RuCp2 adsorbed on Ru(0001) by rev-vdW-DF2 (remark: this method missed its lab check on binding energies) => ΔG$_{ads}$ (harmonic approximation, 200 °C, 10 Pa) 0.03 eV, ΔG$_{ads}$ (harmonic approximation, 300 °C, 10 Pa) 0.27 eV, ΔG$_{ads}$ (harmonic approximation, 400 °C, 10 Pa) 0.51 eV
MoOBr$_{2}$ adsorbed on the Mo (110) facet by optB88-vdW//rev-vdW-DF2 (remark: the same calculation in rev-vdW-DF2 missed its lab check on binding energies; some starts fell apart, so it may be short-lived) => ΔG$_{ads}$ (harmonic approximation, 200 °C, 10 Pa) -3.69 eV, ΔG$_{ads}$ (harmonic approximation, 300 °C, 10 Pa) -3.40 eV, ΔG$_{ads}$ (harmonic approximation, 400 °C, 10 Pa) -3.11 eV
Ti(CH3)2Cp2 adsorbed on Al-terminated Al3Ti(110) by optB88-vdW//rev-vdW-DF2 (remark: the same calculation in rev-vdW-DF2 missed its lab check on binding energies; some starts fell apart, so it may be short-lived) => ΔG$_{ads}$ (harmonic approximation, 200 °C, 10 Pa) 0.59 eV, ΔG$_{ads}$ (harmonic approximation, 300 °C, 10 Pa) 0.86 eV, ΔG$_{ads}$ (harmonic approximation, 400 °C, 10 Pa) 1.12 eV
AlBrCl$_{2}$ adsorbed on the Al-terminated Al$_{3}$Ta(110) surface by RPBE//rev-vdW-DF2 (remark: the same calculation in rev-vdW-DF2 missed its lab check on binding energies) => ΔG$_{ads}$ (harmonic approximation, 200 °C, 10 Pa) -0.13 eV, ΔG$_{ads}$ (harmonic approximation, 300 °C, 10 Pa) 0.13 eV, ΔG$_{ads}$ (harmonic approximation, 400 °C, 10 Pa) 0.39 eV
CH3 adsorbed on Si-terminated NiSi2(111) by r²SCAN+rVV10//rev-vdW-DF2 (remark: the same calculation in rev-vdW-DF2 missed its lab check on binding energies) => ΔG$_{ads}$ (harmonic approximation, 200 °C, 10 Pa) -1.45 eV, ΔG$_{ads}$ (harmonic approximation, 300 °C, 10 Pa) -1.21 eV, ΔG$_{ads}$ (harmonic approximation, 400 °C, 10 Pa) -0.98 eV
Mo(CO)6/β-Mo2N(001) (mixed Mo/N termination) by rev-vdW-DF2 (remark: this method missed its lab check on binding energies) => ΔG$_{ads}$ (harmonic approximation, 200 °C, 10 Pa) -2.02 eV, ΔG$_{ads}$ (harmonic approximation, 300 °C, 10 Pa) -1.70 eV, ΔG$_{ads}$ (harmonic approximation, 400 °C, 10 Pa) -1.38 eV
C$_{2}$H$_{4}$/TiSi(210) adsorption system (Si-terminated surface, crystal axes chosen so that b < c < a) by r²SCAN+rVV10//rev-vdW-DF2 (remark: the same calculation in rev-vdW-DF2 missed its lab check on binding energies) => ΔG$_{ads}$ (harmonic approximation, 200 °C, 10 Pa) 0.34 eV, ΔG$_{ads}$ (harmonic approximation, 300 °C, 10 Pa) 0.59 eV, ΔG$_{ads}$ (harmonic approximation, 400 °C, 10 Pa) 0.84 eV
Ni(CO)$_{4}$ adsorbed on NiSi(111) exposing both Ni and Si atoms by optB88-vdW//rev-vdW-DF2 (remark: the same calculation in rev-vdW-DF2 missed its lab check on binding energies; some starts fell apart, so it may be short-lived) => ΔG$_{ads}$ (harmonic approximation, 200 °C, 10 Pa) 0.33 eV, ΔG$_{ads}$ (harmonic approximation, 300 °C, 10 Pa) 0.62 eV, ΔG$_{ads}$ (harmonic approximation, 400 °C, 10 Pa) 0.91 eV
HBr adsorbed on the W (110) facet by optB88-vdW//rev-vdW-DF2 (remark: the same calculation in rev-vdW-DF2 missed its lab check on binding energies) => ΔG$_{ads}$ (harmonic approximation, 200 °C, 10 Pa) 0.57 eV, ΔG$_{ads}$ (harmonic approximation, 300 °C, 10 Pa) 0.78 eV, ΔG$_{ads}$ (harmonic approximation, 400 °C, 10 Pa) 0.98 eV
AlH$_{2}$F adsorbed on RhAl(110) exposing both Al and Rh atoms by rev-vdW-DF2 (remark: this method missed its lab check on binding energies) => ΔG$_{ads}$ (harmonic approximation, 200 °C, 10 Pa) -1.91 eV, ΔG$_{ads}$ (harmonic approximation, 300 °C, 10 Pa) -1.67 eV, ΔG$_{ads}$ (harmonic approximation, 400 °C, 10 Pa) -1.44 eV
HN(CH3)2 adsorbed on Si-terminated PtSi(011) (axes b < a < c) by r²SCAN+rVV10//rev-vdW-DF2 (remark: the same calculation in rev-vdW-DF2 missed its lab check on binding energies) => ΔG$_{ads}$ (harmonic approximation, 200 °C, 10 Pa) -0.60 eV, ΔG$_{ads}$ (harmonic approximation, 300 °C, 10 Pa) -0.35 eV, ΔG$_{ads}$ (harmonic approximation, 400 °C, 10 Pa) -0.09 eV
TiCl$_{3}$ adsorbed on Al-terminated γ-TiAl(110) by optB88-vdW//rev-vdW-DF2 (remark: the same calculation in rev-vdW-DF2 missed its lab check on binding energies) => ΔG$_{ads}$ (harmonic approximation, 200 °C, 10 Pa) -1.38 eV, ΔG$_{ads}$ (harmonic approximation, 300 °C, 10 Pa) -1.10 eV, ΔG$_{ads}$ (harmonic approximation, 400 °C, 10 Pa) -0.83 eV
I2 on the silicon-terminated IrSi(011) surface, Miller index referred to axes b < a < c by RPBE//rev-vdW-DF2 (remark: the same calculation in rev-vdW-DF2 missed its lab check on binding energies; some starts fell apart, so it may be short-lived) => ΔG$_{ads}$ (harmonic approximation, 200 °C, 10 Pa) 0.60 eV, ΔG$_{ads}$ (harmonic approximation, 300 °C, 10 Pa) 0.83 eV, ΔG$_{ads}$ (harmonic approximation, 400 °C, 10 Pa) 1.06 eV
SiCl$_{3}$N(CH$_{3}$)$_{2}$ adsorbed on CoSi(100) exposing both Co and Si atoms by optB88-vdW//rev-vdW-DF2 (remark: the same calculation in rev-vdW-DF2 missed its lab check on binding energies; an adsorbed state has a lower form, perhaps behind a barrier) => ΔG$_{ads}$ (harmonic approximation, 200 °C, 10 Pa) 0.26 eV, ΔG$_{ads}$ (harmonic approximation, 300 °C, 10 Pa) 0.54 eV, ΔG$_{ads}$ (harmonic approximation, 400 °C, 10 Pa) 0.81 eV
Al(CH$_{2}$CHCH$_{2}$)(C$_{2}$H$_{5}$)$_{2}$ adsorbed on NiAl(110) exposing both Al and Ni atoms by rev-vdW-DF2 (remark: this method missed its lab check on binding energies) => ΔG$_{ads}$ (harmonic approximation, 200 °C, 10 Pa) -0.07 eV, ΔG$_{ads}$ (harmonic approximation, 300 °C, 10 Pa) 0.22 eV, ΔG$_{ads}$ (harmonic approximation, 400 °C, 10 Pa) 0.51 eV
adsorbed AlH(N(CH$_{3}$)$_{2}$)2 on CoAl(110) (Al/Co termination) by rev-vdW-DF2 (remark: this method missed its lab check on binding energies; some starts fell apart, so it may be short-lived) => ΔG$_{ads}$ (harmonic approximation, 200 °C, 10 Pa) -1.78 eV, ΔG$_{ads}$ (harmonic approximation, 300 °C, 10 Pa) -1.48 eV, ΔG$_{ads}$ (harmonic approximation, 400 °C, 10 Pa) -1.18 eV
CO$_{2}$ adsorbed on CoSi$_{2}$(110) exposing both Co and Si atoms by rev-vdW-DF2 (remark: this method missed its lab check on binding energies) => ΔG$_{ads}$ (harmonic approximation, 200 °C, 10 Pa) 0.53 eV, ΔG$_{ads}$ (harmonic approximation, 300 °C, 10 Pa) 0.78 eV, ΔG$_{ads}$ (harmonic approximation, 400 °C, 10 Pa) 1.03 eV
CH3I adsorbed on Al/Ir-terminated IrAl(110) by r²SCAN+rVV10//rev-vdW-DF2 (remark: the same calculation in rev-vdW-DF2 missed its lab check on binding energies) => ΔG$_{ads}$ (harmonic approximation, 200 °C, 10 Pa) 0.05 eV, ΔG$_{ads}$ (harmonic approximation, 300 °C, 10 Pa) 0.28 eV, ΔG$_{ads}$ (harmonic approximation, 400 °C, 10 Pa) 0.50 eV
CH3 adsorbed on Si-terminated NbSi2(10-12) by RPBE//rev-vdW-DF2 (remark: the same calculation in rev-vdW-DF2 missed its lab check on binding energies) => ΔG$_{ads}$ (harmonic approximation, 200 °C, 10 Pa) -0.76 eV, ΔG$_{ads}$ (harmonic approximation, 300 °C, 10 Pa) -0.51 eV, ΔG$_{ads}$ (harmonic approximation, 400 °C, 10 Pa) -0.26 eV
MoI$_{4}$ adsorbed on the Si-terminated Mo$_{3}$Si(110) surface by r²SCAN+rVV10//rev-vdW-DF2 (remark: the same calculation in rev-vdW-DF2 missed its lab check on binding energies) => ΔG$_{ads}$ (harmonic approximation, 200 °C, 10 Pa) -2.29 eV, ΔG$_{ads}$ (harmonic approximation, 300 °C, 10 Pa) -1.98 eV, ΔG$_{ads}$ (harmonic approximation, 400 °C, 10 Pa) -1.68 eV
C$_{2}$H$_{2}$ on the Mo/Si-terminated (110) surface of tetragonal MoSi$_{2}$ by RPBE//rev-vdW-DF2 (remark: the same calculation in rev-vdW-DF2 missed its lab check on binding energies) => ΔG$_{ads}$ (harmonic approximation, 200 °C, 10 Pa) -1.10 eV, ΔG$_{ads}$ (harmonic approximation, 300 °C, 10 Pa) -0.83 eV, ΔG$_{ads}$ (harmonic approximation, 400 °C, 10 Pa) -0.57 eV
Ni(tmeda)Cl2 adsorbed on Ni(111), tmeda: tetramethylethylenediamine by r²SCAN+rVV10//rev-vdW-DF2 (remark: the same calculation in rev-vdW-DF2 missed its lab check on binding energies; may be bound too weakly, as this method favours another spin; some starts fell apart, so it may be short-lived) => ΔG$_{ads}$ (harmonic approximation, 200 °C, 10 Pa) -1.12 eV, ΔG$_{ads}$ (harmonic approximation, 300 °C, 10 Pa) -0.86 eV, ΔG$_{ads}$ (harmonic approximation, 400 °C, 10 Pa) -0.61 eV
cyclo[CH(CH$_{3}$)CH$_{2}$CH$_{2}$CH$_{2}$CH$_{2}$]* on Pt(111) by rev-vdW-DF2 (remark: this method missed its lab check on binding energies) => ΔG$_{ads}$ (harmonic approximation, 200 °C, 10 Pa) 0.41 eV, ΔG$_{ads}$ (harmonic approximation, 300 °C, 10 Pa) 0.66 eV, ΔG$_{ads}$ (harmonic approximation, 400 °C, 10 Pa) 0.92 eV
O2 adsorbed on Al-terminated RuAl(100) by RPBE//rev-vdW-DF2 (remark: the same calculation in rev-vdW-DF2 missed its lab check on binding energies) => ΔG$_{ads}$ (harmonic approximation, 200 °C, 10 Pa) -1.72 eV, ΔG$_{ads}$ (harmonic approximation, 300 °C, 10 Pa) -1.49 eV, ΔG$_{ads}$ (harmonic approximation, 400 °C, 10 Pa) -1.25 eV
CH$_{3}$CHO adsorbed on the Rh (111) facet by r²SCAN+rVV10//rev-vdW-DF2 (remark: the same calculation in rev-vdW-DF2 missed its lab check on binding energies; some starts fell apart, so it may be short-lived; the slab's lower magnetic state isn't used) => ΔG$_{ads}$ (harmonic approximation, 200 °C, 10 Pa) 0.08 eV, ΔG$_{ads}$ (harmonic approximation, 300 °C, 10 Pa) 0.35 eV, ΔG$_{ads}$ (harmonic approximation, 400 °C, 10 Pa) 0.62 eV
SiI$_{3}$CH$_{3}$ surface species on an WSi$_{2}$(112) slab (tetragonal, Si-terminated) by rev-vdW-DF2 (remark: this method missed its lab check on binding energies) => ΔG$_{ads}$ (harmonic approximation, 200 °C, 10 Pa) 0.57 eV, ΔG$_{ads}$ (harmonic approximation, 300 °C, 10 Pa) 0.84 eV, ΔG$_{ads}$ (harmonic approximation, 400 °C, 10 Pa) 1.10 eV
RuI$_{3}$ on the Ru/Si-terminated CsCl-type RuSi(110) surface by r²SCAN+rVV10//rev-vdW-DF2 (remark: the same calculation in rev-vdW-DF2 missed its lab check on binding energies) => ΔG$_{ads}$ (harmonic approximation, 200 °C, 10 Pa) -3.89 eV, ΔG$_{ads}$ (harmonic approximation, 300 °C, 10 Pa) -3.57 eV, ΔG$_{ads}$ (harmonic approximation, 400 °C, 10 Pa) -3.26 eV
CH3Cl adsorbed on Al-terminated θ-CuAl2(001) by optB88-vdW//rev-vdW-DF2 (remark: the same calculation in rev-vdW-DF2 missed its lab check on binding energies) => ΔG$_{ads}$ (harmonic approximation, 200 °C, 10 Pa) 0.66 eV, ΔG$_{ads}$ (harmonic approximation, 300 °C, 10 Pa) 0.86 eV, ΔG$_{ads}$ (harmonic approximation, 400 °C, 10 Pa) 1.06 eV
CH$_{3}$CH$_{2}$CH$_{3}$ adsorbed on the Si-terminated TaSi$_{2}$(10$\bar{1}$2) surface by r²SCAN+rVV10//rev-vdW-DF2 (remark: the same calculation in rev-vdW-DF2 missed its lab check on binding energies) => ΔG$_{ads}$ (harmonic approximation, 200 °C, 10 Pa) 0.73 eV, ΔG$_{ads}$ (harmonic approximation, 300 °C, 10 Pa) 0.93 eV, ΔG$_{ads}$ (harmonic approximation, 400 °C, 10 Pa) 1.13 eV
SiH3CH2CHCH2 adsorbed on Ni-terminated δ-Ni2Si(100) (axes b < a < c) by RPBE//rev-vdW-DF2 (remark: the same calculation in rev-vdW-DF2 missed its lab check on binding energies) => ΔG$_{ads}$ (harmonic approximation, 200 °C, 10 Pa) -0.17 eV, ΔG$_{ads}$ (harmonic approximation, 300 °C, 10 Pa) 0.13 eV, ΔG$_{ads}$ (harmonic approximation, 400 °C, 10 Pa) 0.43 eV